Simulation summary

## Sr4SeTe3 [Cmmm]
PBEsol results
remark: doubtful
electron effective mass m*: 0.33 m_e

## LaScO₃ [P2/c, monoclinic]
PBEsol results
electron effective mass m*: 1.32 m_e

## TlInF6 [R-3]
SCAN results
electron effective mass m*: 0.52 m_e

## CaZn3O4 [Cm]
r2SCAN results
electron effective mass m*: 0.25 m_e

## BeAl₂SiN₄ [I-42m, tetragonal]
PBEsol results
electron effective mass m*: 0.37 m_e

## InAl₂P₂As [P3m1, trigonal], lattice parameters set to GaAl₂P₂As values
HSE06 results
electron effective mass m*: 0.38 m_e

## ZnAl₄As₄S [R3m, rhombohedral], (0001) in-plane biaxial strain of -1.2%
MS2 results
electron effective mass m*: 0.34 m_e

## CaAlNO [Pca2₁, orthorhombic]
r2SCAN results
electron effective mass m*: 0.39 m_e

## MgCl2, sheet
WC results
remark: doubtful: the differences between the cells may be largely numerical noise or rounding
electron effective mass m*: 0.38 m_e

## ZrMnO4 [P21/c], at 3 GPa
PBEsol results
remark: doubtful
electron effective mass m*: 0.65 m_e

## Mg₂CdAs₂O₈ [P-1, triclinic]
PBEsol results
electron effective mass m*: 0.38 m_e

## Bi₂WO₆ [Aea2, orthorhombic]
PBEsol results
remark: doubtful
electron effective mass m*: 1.64 m_e

## C₄H₈N₂O₂Te [P-1, triclinic]
r2SCAN+D3(BJ) results
remark: doubtful
electron effective mass m*: 3.06 m_e

## PtSSe [P6₃mc, hexagonal], lattice parameters set to HfSSe values
r2SCAN+rVV10 results
electron effective mass m*: 0.34 m_e

## CdPbHg₄Zn₂Te₈ [Cm, monoclinic]
r2SCAN results
electron effective mass m*: 0.08 m_e

## Li3SbO4 [I4/mmm]
r2SCAN results
electron effective mass m*: 0.63 m_e

## In₃BP₄ [Amm2, orthorhombic]
SCAN+rVV10 results
electron effective mass m*: 0.11 m_e

## Ga5Al3Se7S [P3m1], at 1.5 GPa
rev-vdW-DF2 results
remark: doubtful
electron effective mass m*: 0.19 m_e

## ScInGaAlAs₄ [Pm, monoclinic]
r2SCAN results
electron effective mass m*: 0.12 m_e

## SnWO5 [C2], +2% uniaxial strain along [010]
r2SCAN results
electron effective mass m*: 1.34 m_e

## BiSbOS₂ [Cmc2₁, orthorhombic]
WC results
electron effective mass m*: 0.35 m_e

## Ge2ZrSnO6 [P4/mmm]
r2SCAN results
electron effective mass m*: 0.31 m_e

## SnBr2 [Pnma]
LDA results
electron effective mass m*: 0.45 m_e

## beta-Ge₃N₄ [P6₃/m, hexagonal], [1-100]–[11-20] shear strain: +3.6%
HSE06 results
electron effective mass m*: 0.27 m_e

## C8H4N2 [P21/c]
LDA results
remark: doubtful
electron effective mass m*: 2.89 m_e

## C₆H₉N₃S₂ [P2₁, monoclinic], (001) in-plane biaxial strain of +2.4%
r2SCAN-L results
electron effective mass m*: 3.15 m_e

## LiCd₂GaSe₄ [I-42m, tetragonal]
vdW-DF-C09 results
electron effective mass m*: 0.14 m_e

## GeF4 [C2/c], +3% biaxial strain in the (010) plane
rVV10 results
electron effective mass m*: 0.73 m_e

## BaCuSF [P4/nmm, tetragonal]
LDA results
electron effective mass m*: 0.48 m_e

## MgZrTe₂ [P6₃/mmc, hexagonal]
TM results
remark: doubtful: the gap is so narrow that the bands may be inverted
electron effective mass m*: 0.60 m_e

## Sr₂MgH₆ [P-3m1, trigonal], uniaxially strained by +2% along [11-20], zero transverse strain
HSE06 results
remark: doubtful
electron effective mass m*: 0.39 m_e

## Mg₂PbZnS₄ [P3m1, trigonal], lattice parameters set to Mg₂HgZnS₄ values
PBEsol results
electron effective mass m*: 0.60 m_e